We ran r2SCAN ΔSCF on r2SCAN+rVV10 geometries on a surface Hf atom (bonded to 6 O, and to O of the adsorbate; 1.1 Å below the adsorbate-free surface's top heavy atom) beside intact adsorbed acetic acid on hydroxylated m-HfO<sub>2</sub>(001) at a bridging OH coverage of 7.6 nm⁻² (coverage 0.95 per nm²) (remark: its lab check passed, but had no case like this; at best metastable, as a reacted form is lower; less sure for a transition metal in a compound) and found that its binding energy offset of the hafnium 4f7/2 photoemission peak from the substrate's own peak is 0.07 eV, its initial-state part of BE(Hf 4f7/2) − BE(substrate Hf 4f7/2) is -0.13 eV and its Hf 4f7/2 XPS shift due to final-state effects, measured from the substrate's own peak is 0.20 eV.